Calculations on gaseous CF2ClBr⁺ (doublet, cation of: bromochlorodifluoromethane) with ωB97X-D3(BJ) yield a Hirshfeld ρs(Cl) of 0.32 and a Hirshfeld ρs(Br) of 0.68. With ωB97X-D3(BJ), we obtain for gaseous MoOClBr⁻ (doublet, anion of: bromochlorooxomolybdenum) a Hirshfeld ρs(Cl) of 0.05 and a Hirshfeld ρs(Br) of 0.06.